Computed values

A S_N-Mn_Ga pair in GaN (total magnetic moment 3 μB for q = +2 and 4 μB for q = +1) was studied in HISS + one-dimensional multiphonon theory with HSE06 coupling (remark: the pair isn't bound at some charges; such values missed their lab check badly, and real capture can be far faster), where its direct multiphonon hole capture cross-section at room temperature, charge state +1 equals 9.6e-18 cm². Within DD-r2SCAN + one-dimensional multiphonon theory with HSE06 coupling, Ti_Al in AlN (total magnetic moment 1 μB for q = 0 and 2 μB for q = -1) (remark: such values missed their lab check badly, and real capture can be far faster) is found to have an electron trapping cross-section at room temperature, direct multiphonon mechanism, trap charge 0 before capture of 2.8e-17 cm². Mg on Si's site next to interstitial Li in alpha-quartz SiO2 (P3221) (net spin 1 μB at charge +2 and 2 μB at charge +1, in a metastable form at charge +1) was studied in HISS + one-dimensional multiphonon theory with HSE06 coupling (remark: it has rearranged away from the named sites; the same atoms are lower as another defect; a lower electronic state was found; one vibration describes it poorly; from an extrapolated curve; other routes probably dominate; such values missed their lab check badly, and real capture can be far faster), where its electron trapping cross-section at room temperature, direct multiphonon mechanism, trap charge +2 before capture equals 4.3e-16 cm². A Va_As-Be_Ga pair in GaAs (total magnetic moment 1 μB for q = -1 and 0 μB for q = -2) was studied in r2SCAN + one-dimensional multiphonon theory with HSE06 coupling (remark: one charge is never the lowest (negative U); the pair isn't bound at some charges; one vibration describes it poorly; such values missed their lab check badly, and real capture can be far faster), where its electron trapping cross-section at room temperature, direct multiphonon mechanism, trap charge -1 before capture equals 2.2e-17 cm². N_O in anatase TiO2 (M_tot = 2 μ_B at q = +3, M_tot = 1 μ_B at q = +2, metastable state at q = +3) was studied in r2SCAN + one-dimensional multiphonon theory with HSE06 coupling (remark: one charge is never the lowest (negative U); a lower electronic state was found; one vibration describes it poorly; the host also self-traps holes; from an extrapolated curve; such values missed their lab check badly, and real capture can be far faster), where its direct multiphonon hole capture cross-section at room temperature, charge state +2 equals 4.4e-19 cm². Within HSE06 + one-dimensional multiphonon theory, Lu on Hf's site next to Lu on Hf's site in monoclinic HfO2 (P21/c) (net spin 1 μB at charge -1 and 0 μB at charge -2, in a metastable form at charge -1) (remark: one charge is never the lowest (negative U); the pair isn't bound at some charges; the host also self-traps holes; from an extrapolated curve; near or past the s-wave limit, so it only shows fast capture; such values missed their lab check badly, and real capture can be far faster) is found to have a direct multiphonon hole capture cross-section at room temperature, charge state -2 of 3e-12 cm², a direct multiphonon hole capture cross-section at 150 K, charge state -2 of 5.9e-12 cm², a direct multiphonon hole capture cross-section at 450 K, charge state -2 of 2e-12 cm², a hole capture coefficient Cp at room temperature by direct multiphonon capture, initial charge state -2 of 2e-05 cm³/s and an apparent activation energy Eσ for hole capture at charge -2, from the cross-section near 300 K of -0.03 eV. A Va_O-Va_O pair in ordered Hf0.5Zr0.5O2 (Pc) (O site with Hf×2, Zr×1 at ⟨d⟩ = 2.11 Å plus O site with Hf×2, Zr×2 at ⟨d⟩ = 2.19 Å, spin moment 0 μB at q = +2, 1 μB at q = +1) was studied in HISS + one-dimensional multiphonon theory with HSE06 coupling (remark: a lower electronic state was found; from an extrapolated curve; such values missed their lab check badly, and real capture can be far faster), where its electron trapping cross-section at room temperature, direct multiphonon mechanism, trap charge +2 before capture equals 7.5e-15 cm². A Va_In-Zn_In pair in bixbyite In2O3 (Ia-3) (In sites with 6 O ligands, mean bond length 2.18 Å, and 6 O ligands, mean bond length 2.19 Å, net spin moment 4 μB when the charge is +2 and 3 μB when it is +1) was studied in DD-r2SCAN + one-dimensional multiphonon theory with HSE06 coupling (remark: the same atoms are lower as another defect; the spin is unsure; from an extrapolated curve; other routes probably dominate; such values missed their lab check badly, and real capture can be far faster), where its electron trapping cross-section at room temperature, direct multiphonon mechanism, trap charge +2 before capture equals 1.1e-18 cm². Within HSE06 + one-dimensional multiphonon theory, a H_i-Hf_Al pair in corundum (Al2O3) (total magnetic moment 0 μB for q = 0 and 1 μB for q = -1) (remark: such values missed their lab check badly, and real capture can be far faster) is found to have an electron trapping cross-section at room temperature, direct multiphonon mechanism, trap charge 0 before capture of 8.9e-17 cm², an electron trapping cross-section at 150 K, direct multiphonon mechanism, trap charge 0 before capture of 1.2e-16 cm², an electron trapping cross-section at 450 K, direct multiphonon mechanism, trap charge 0 before capture of 8.1e-17 cm², an electron capture coefficient Cn at room temperature by direct multiphonon capture, initial charge state 0 of 1.7e-09 cm³/s and a thermal activation energy of σn near 300 K, electron capture at q = 0 of -0.01 eV. Within HISS + one-dimensional multiphonon theory with HSE06 coupling, F on C's site next to a vacancy of C in 4H-SiC (P63mc) (on the quasi-cubic site of C and the quasi-cubic site of C, net spin 1 μB at charge +2 and 0 μB at charge +1, in a metastable form at charge +1) (remark: from an extrapolated curve; other routes probably dominate; such values missed their lab check badly, and real capture can be far faster) is found to have an electron trapping cross-section at room temperature, direct multiphonon mechanism, trap charge +2 before capture of 1.2e-20 cm². Os_Ga in β-Ga2O3 (C2/m) (Ga site with 6 O ligands, mean bond length 2.00 Å, net spin moment 3 μB when the charge is +2 and 2 μB when it is +1) was studied in r2SCAN + one-dimensional multiphonon theory with HSE06 coupling (remark: the host also self-traps holes; the repulsion is overstated; such values missed their lab check badly, and real capture can be far faster), where its direct multiphonon hole capture cross-section at room temperature, charge state +1 equals 6.6e-22 cm².